First-principles data

ordered Hf0.5Zr0.5O2 in Pc, zirconium vacancy (V_{Zr}), polar orthorhombic phase, Hf and Zr in alternate (001) planes, charge -3, spin 1/2, about C1 symmetry, nucleus: Zr with 7 O at 2.01 to 2.28 Å, 2.13 Å from the atom with the most spin / r2SCAN on HSE06 geometries (remark: this charge is never the stable one; the isotropic part lacks core polarization; in a test radical the isotropic part was over 25% off the all-electron value) / ⁹¹Zr anisotropic hyperfine coupling constant b (A∥ = a + 2b): -1.35 MHz
zircon (ZrSiO4), silicon vacancy (V_{Si}), charge -3, spin 1/2, about Cs symmetry, nucleus: Zr with 8 O at 2.06 to 2.27 Å, 2.06 Å from the atom with the most spin / HSE06 hybrid DFT (remark: this charge is never the stable one; the isotropic part lacks core polarization) / ⁹¹Zr anisotropic hyperfine coupling constant b (A∥ = a + 2b): -2.88 MHz
monoclinic ZrO2, copper on the zirconium site (Cu_{Zr}), charge +1, spin 1, about C1 symmetry, nucleus: Zr with 7 O at 2.04 to 2.36 Å, 2.36 Å from the atom with the most spin / HSE06 hybrid DFT (remark: hardly checked against measurements for such a metal; a lower, rearranged state exists; the isotropic part lacks core polarization) / ⁹¹Zr anisotropic hyperfine coupling constant b (A∥ = a + 2b): -0.32 MHz
quartz (SiO2) in P3_221, zirconium–vacancy complex (Zr_{Si}–V_{O}), charge +1, spin 1/2, about C1 symmetry, nucleus: Zr with 3 O at 1.89 Å, part of the defect, 3.03 Å from the atom with the most spin / PBEsol on HSE06 geometries (remark: this charge is never the stable one; the isotropic part lacks core polarization) / ⁹¹Zr anisotropic hyperfine coupling constant b (A∥ = a + 2b): -24.3 MHz